Simulation summary

At the r²SCAN + dilute-defect thermodynamics level, intermetallic Al₃Y [P6₃/mmc, hexagonal] (off-stoichiometric, +0.2 at.% Al) (remark: this method missed its lab check on diffusion in compounds; a lower path may exist) shows an effective activation energy of Y vacancy diffusion along the c axis at 300 °C (formation + migration) of 4.29 eV, an effective diffusion activation energy parallel to c at 300 °C, divacancy mechanism, including formation and migration terms of 4.23 eV and an E_a,eff for Y_i-mediated diffusion along [001] at 300 °C (formation + migration) of 8.24 eV. At the PBEsol + dilute-defect thermodynamics level, YSi [Cmcm] (0.2 at.% excess Si) (remark: the same calculation in r2SCAN missed its lab check on diffusion in compounds) shows a Q_eff (E_f + E_m) for diffusion via Y vacancies, ∥ a, 300 °C of 3.16 eV, an apparent a-axis diffusion activation energy at 300 °C, Y antisite–vacancy complex mechanism, formation plus migration of 12.82 eV and a Q_eff (E_f + E_m) for diffusion via Y interstitials, ∥ a, 300 °C of 8.26 eV.